Simulation summary

## overall reaction MoF6(g) + (3/2) SiH4(g) = Mo(s) + (3/2) SiF4(g) + 3 H2(g)
rev-vdW-DF2 results
remark: this method missed its lab check, putting depositions too far uphill
reaction energy from total electronic energies: -6.29 eV
reaction Gibbs energy at 200 °C with all gaseous species at partial pressures of 1 bar: -7.36 eV
reaction Gibbs energy at 300 °C with all gaseous species at partial pressures of 1 bar: -7.57 eV
reaction Gibbs energy at 400 °C with all gaseous species at partial pressures of 1 bar: -7.78 eV

## reaction Rh(acac)(CO)2(g) + 19/4 O2(g) → Rh(s) + 3 CO2(g) + 4 CO(g) + 7/2 H2O(g), acac: acetylacetonate
rev-vdW-DF2 results
remark: this method missed its lab check, putting depositions too far uphill
reaction energy from total electronic energies: -15.81 eV
reaction Gibbs energy at 200 °C with all gaseous species at partial pressures of 1 bar: -19.23 eV
reaction Gibbs energy at 300 °C with all gaseous species at partial pressures of 1 bar: -19.90 eV
reaction Gibbs energy at 400 °C with all gaseous species at partial pressures of 1 bar: -20.57 eV

## reaction Ru(C6H6)(chd)(g) + 12 (CH3)2NNH2(g) → Ru(s) + 12 CH3NCH2(g) + 12 HCN(g) + 19 H2(g), chd: 1,3-cyclohexadiene
r2SCAN+rVV10//rev-vdW-DF2 results
remark: this method missed its lab check, putting depositions too far uphill
reaction energy from total electronic energies: 24.48 eV
reaction Gibbs energy at 200 °C with all gaseous species at partial pressures of 1 bar: -2.23 eV
reaction Gibbs energy at 300 °C with all gaseous species at partial pressures of 1 bar: -6.62 eV
reaction Gibbs energy at 400 °C with all gaseous species at partial pressures of 1 bar: -11.08 eV

## reaction Ir(Me-amd)(CO)2(g) → Ir(s) + 1/2 CH3CHNCH3(g) + 1/2 CH3NCCH2(g) + CH2NH(g) + 2 CO(g), Me-amd: N,N'-dimethylacetamidinate
RPBE//rev-vdW-DF2 results
remark: this method missed its lab check, putting depositions too far uphill
reaction energy from total electronic energies: 2.79 eV
reaction Gibbs energy at 200 °C with all gaseous species at partial pressures of 1 bar: 0.42 eV
reaction Gibbs energy at 300 °C with all gaseous species at partial pressures of 1 bar: -0.02 eV
reaction Gibbs energy at 400 °C with all gaseous species at partial pressures of 1 bar: -0.45 eV